Calculated properties

1. CsScTe2 (C2/c): DFT-r2SCAN formation enthalpy -1.39 eV/atom
2. Ca9(HTe)(OH)17 (Cm): r2SCAN+rVV10 calculated band-gap energy 3.48 eV
3. RbAu(OH)4 (I222): r2SCAN+rVV10 net magnetization 0.00 μB per atom
4. Ca3SiO5 (P63mc): G0W0 with the Bethe-Salpeter equation (from r2SCAN) calculated optical band gap (G0W0-BSE) 4.74 eV, lowest direct excitonic transition energy from G₀W₀ and the Bethe–Salpeter equation 4.75 eV, calculated excitonic binding energy entering the optical bandgap 0.53 eV
5. IrCu (Fd-3m): DFT-r2SCAN formation enthalpy 0.06 eV/atom
6. Mg2ZnO3 (C2/c): r2SCAN+rVV10 ρ 4.79 g/cm^3, E_compound − E_competing phases 23 meV atom⁻¹, crystal binding energy relative to isolated atoms 4.86 eV/atom
7. Mg4TeSe3 (I-42m): DFT-HSE06 calculated E_g (direct) 3.30 eV
8. SnP2N4 (Pna2_1): r2SCAN+rVV10 ρ 4.41 g/cm^3, E_compound − E_competing phases 7 meV atom⁻¹, crystal binding energy relative to isolated atoms 4.76 eV/atom
9. Cu2NiGe (Pmmn), (010) surface plane: RPBE (remark: relaxed again to a volume 9% larger than its try's) E_ads(H) from RPBE -0.37 eV
10. ScHf2TaCo4Sb4 (P-42m): DFT-r2SCAN K_0 151 GPa
11. Zr2OsIrSb2 (P-4m2): DFT-r2SCAN net magnetization 0.00 μB per atom
12. Bi2CdO4 (P2_1/c): r2SCAN+rVV10 ρ 8.55 g/cm^3, E_compound − E_competing phases 31 meV atom⁻¹, crystal binding energy relative to isolated atoms 3.85 eV/atom
13. RuSi2 (Cmce): r2SCAN+rVV10 ρ 6.28 g/cm^3, E_compound − E_competing phases -46 meV atom⁻¹, crystal binding energy relative to isolated atoms 6.01 eV/atom
14. Cs6PdI4 (R-3c), (02-21) surface plane: r2SCAN+rVV10 surface energy σ 0.22 J/m^2
15. βII-Li3VO4, neutral vanadium-site vacancy (v_V): DFT-r2SCAN vacancy-induced Δμ_tot 1 Bohr magnetons
16. Fe3Ni6H8 (C2/m): a learned potential, on slabs that it relaxed and DFT didn't weighted surface energy ⟨γ⟩ from the Wulff construction (slabs optimised with an ML potential, not with DFT) 0.74 J/m^2, area fraction of the dominant facet family in the Wulff shape (MLIP-relaxed slabs, no DFT relaxation) 57 %, flatness of the equilibrium crystal shape from slabs relaxed with a machine-learning potential rather than DFT 1.04, Wulff shape elongation (MLIP-relaxed slabs, no DFT relaxation) 1.22, sphericity of the equilibrium crystal shape from slabs relaxed with a machine-learning potential rather than DFT 0.85
17. Ni6IrSb (Fm-3m), (110) surface plane: DFT-r2SCAN surface energy σ 1.92 J/m^2
18. LaCu3SeS2 (Pnma), (110) surface plane: r2SCAN+rVV10 surface energy σ 0.70 J/m^2
19. HgBe3Te4 (I-42m): r2SCAN+rVV10 G-modulus 31 GPa, Young's modulus 80 GPa
20. Zn3Se2S (Cmc2_1), substitutional lithium impurity at the zinc site (Li_Zn): r2SCAN+rVV10, against HSE06's band edges depth of the defect's deepest level from the nearer band edge 0.19 eV, dopant acceptor ionization energy E_A − E_V 0.19 eV
21. ZnBeScAlO5 (Pc): DFT-r2SCAN calculated band-gap energy 4.23 eV
22. SrPdS2 (I4_1/amd): DFT-HSE06 calculated band-gap energy 1.86 eV
23. EuAg12Cd5Sn5SiTe12Se12 (C2): r2SCAN+rVV10 atomic volume 29.9 Å^3/atom
24. VO2Cl (P4/n): r2SCAN+rVV10 net magnetization 0.00 μB per atom
25. PdPt5 (P4/mmm): DFT-r2SCAN ρ 19.65 g/cm^3, E_compound − E_competing phases 13 meV atom⁻¹, crystal binding energy relative to isolated atoms 5.42 eV/atom, DOS at the Fermi level 1.68 per eV per atom
26. Ti3Nb2Au3C4 (P6_3/mmc): DFT-PBEsol net magnetization 0.00 μB per atom
27. LaRh3O6 (C2/m): DFT-r2SCAN calculated band-gap energy 1.90 eV
28. MoHg6As7P7 (R3): r2SCAN+rVV10 calculated band-gap energy 0.26 eV
29. Zr3Pb2B4 (P-3m1): r2SCAN+rVV10 Wulff-shape surface energy Σγ_hkl A_hkl/ΣA_hkl 0.89 J/m^2, proportion of the equilibrium particle surface occupied by the dominant facet type 70 %, flatness of the Wulff construction 4.34, degree of elongation of the equilibrium particle shape 1, degree of sphericity of the equilibrium crystal habit 0.65, E_form (5 nm NP) -0.569 eV/atom
30. BaLa3Ru7IrB8 (P-1): DFT-r2SCAN K_0 168 GPa
31. GaSiTe (R-3m), (0001) surface plane: r2SCAN+rVV10 semilocal ionization energy 4.70 eV, χ (semilocal DFT) 3.81 eV
32. LiAg4F5 (I4), (110) surface plane: DFT-r2SCAN surface energy σ 0.53 J/m^2